Computed values

* amorphous phase of InGaZnO4 (3 K/ps quench), In atom (bonded to 6 O; 3.84 Å from the defect) at interstitial H (charge +1; as a hydroxyl; nearest metals Zn at 2.4 Å, Zn at 2.4 Å, In at 2.6 Å, Zn at 2.7 Å and In at 2.9 Å): LAK on r2SCAN geometries (remark: such values missed their lab check, which had only other elements; a learned potential made the glass) quadrupole coupling C_Q of ¹¹⁵In 247 MHz
* amorphous In-Ga-Zn oxide (In:Ga:Zn = 1:1:2), In atom (bonded to 6 O at 2.07 to 2.41 Å), defect-free, quenched sample 3: r2SCAN with semicore states (remark: such values missed their lab check, which had only other elements; a learned potential made the glass) quadrupole coupling C_Q of ¹¹⁵In 328 MHz
* In-Ga-Zn oxide (amorphous, 10:1:1 metal atomic ratio), In atom (bonded to 4 O; to 5 O without the defect; 2.67 Å from the defect) at an O vacancy holding one H (charge +1; as H on metal; the missing O was bonded to 2 In and 1 Ga; nearest metals Ga at 2.0 Å, In at 2.4 Å, In at 2.7 Å, In at 3.1 Å and In at 3.3 Å): DFT-r2SCAN (remark: such values missed their lab check, which had only other elements; a learned potential made the glass) quadrupole coupling C_Q of ¹¹⁵In -232 MHz, field-gradient asymmetry η 0.88
* amorphous In-Ga-Zn oxide (In:Ga:Zn = 3:1:2), In atom (neighbours O at 2.06, 2.16, 2.16, 2.18 and 2.28 Å; nearest metal Ga at 3.16 Å; 2.3 Å from the defect) at an O vacancy (charge +2; the missing O was bonded to 2 In, 1 Ga and 1 Zn; nearest metals In at 2.1 Å, In at 2.3 Å, Ga at 2.4 Å, Zn at 2.9 Å and Ga at 3.3 Å): LAK on r2SCAN geometries (remark: such values missed their lab check, which had only other elements; a learned potential made the glass; includes a lasting rearrangement of the glass) quadrupole coupling C_Q of ¹¹⁵In 402 MHz, field-gradient asymmetry η 0.33
* amorphous In-Ga-Zn oxide (In:Ga:Zn = 1:4:1), In atom (bonded to 5 O and 1 H; to 6 O without the defect; 1.99 Å from the defect) at interstitial H (charge -1; as H on metal; nearest metals In at 1.9 Å, In at 2.0 Å, Zn at 2.8 Å, In at 2.9 Å and Ga at 3.2 Å): DFT-r2SCAN (remark: such values missed their lab check, which had only other elements; a learned potential made the glass; usually not the lowest form at this charge) quadrupole coupling C_Q of ¹¹⁵In 177 MHz, field-gradient asymmetry η 0.47
* In-Ga-Zn oxide (amorphous, 4:1:1 metal atomic ratio), In atom (bonded to 6 O; 3.64 Å from the defect) at an O vacancy holding one H (charge +1; as H on metal; the missing O was bonded to 3 In and 1 Zn; nearest metals Zn at 1.9 Å, In at 2.1 Å, In at 2.2 Å, In at 2.4 Å and In at 3.6 Å): LAK on r2SCAN geometries (remark: such values missed their lab check, which had only other elements; a learned potential made the glass; the sign means little, as η is near 1) quadrupole coupling C_Q of ¹¹⁵In 113 MHz
* In-Ga-Zn oxide (amorphous, 5:1:3 metal atomic ratio), In atom (neighbours O at 2.04, 2.07, 2.11, 2.17 and 2.56 Å; nearest metal Ga at 3.22 Å; 2.47 Å from the defect) at an O vacancy (charge +2; the missing O was bonded to 3 In; nearest metals In at 2.1 Å, In at 2.4 Å, In at 2.5 Å, Ga at 3.1 Å and Zn at 3.5 Å): HSE06 on r2SCAN geometries (remark: such values missed their lab check, which had only other elements; a learned potential made the glass) quadrupole coupling C_Q of ¹¹⁵In 319 MHz, field-gradient asymmetry η 0.31
* amorphous In2O3, In atom (bonded to 5 O; 3.76 Å from the defect) at an O vacancy holding one H (charge +1; as H on metal; the missing O was bonded to 3 In; nearest metals In at 2.0 Å, In at 2.2 Å, In at 2.5 Å, In at 3.2 Å and In at 3.7 Å): LAK on r2SCAN geometries (remark: such values missed their lab check, which had only other elements; a learned potential made the glass; the sign means little, as η is near 1) quadrupole coupling C_Q of ¹¹⁵In -194 MHz